First-principles data

When the Y–H complex (Y(Hf)–H(i)) in polar orthorhombic hafnia [Pca21, #29] (charge +1, spin 1/2, about C1 symmetry, nucleus: O with 3 Hf at 2.06 to 2.31 Å and 1 O at 2.36 Å, 2.36 Å from the atom with the most spin) is calculated with r²SCAN on HSE06 geometries (remark: the electron may be partly the host's own), the e²qQ/h for ¹⁷O is -4.62 MHz and the integrated spin magnetization in the atom's Voronoi volume is 0.307 electrons.